Simulation summary

When monoclinic Ni3Se4O10Cl2 (C2/m) is calculated with r2SCAN+U, the largest atomic moment is 1.70 μB, the magnetisation is 0.08 T and the lead of parallel spins over the best other order is -2 meV per magnetic atom.

We ran r2SCAN+rVV10 on UNbO4Cl2 (P21/m) and found that its largest atomic moment is 0.84 μB, its magnetisation is 0.00 T and its lead of parallel spins over the best other order is -1 meV per magnetic atom.

When orthorhombic TaMnFe (Cmcm) is calculated with r²SCAN, the largest atomic moment is 2.42 μB, the magnetisation is 0.00 T, the size of the spin polarisation at Fermi level is 0.0 % and the lead of parallel spins over the best other order is -21 meV per magnetic atom.

When orthorhombic LiEuInS3 (Cmcm) is calculated with r2SCAN+rVV10 (remark: the magnetic order is undecided), the largest atomic moment is 6.81 μB, the magnetisation is 0.68 T, the size of the spin polarisation at Fermi level is 89 % and the lead of parallel spins over the best other order is 2 meV per magnetic atom.